Calculated properties

With r2SCAN+rVV10, we obtain for wurtzite-type Zn0.67Mg0.33O containing Sc at 8.33% of cation sites and charge-balancing cation vacancies at 4.17% of cation sites (zero stress, one Zn26Mg16Sc4O48 special quasirandom structure (SQS), single-domain) (remark: this method missed its lab check; uncertain, as one strain is very soft) a piezoelectric constant d31 of -37.6 pm/V and a piezoelectric constant d15 of -7.4 pm/V.